Computed values

r²SCAN run on rhombohedral KRuF₆ in R3̄m finished: gap slope with pressure = -13.6 meV/GPa, theoretical gap slope with log volume = 0.30 eV, theoretical least direct gap slope with log volume = 0.30 eV, log moment slope with log volume = 0.02, hydrostatic bulk modulus = 21.7 GPa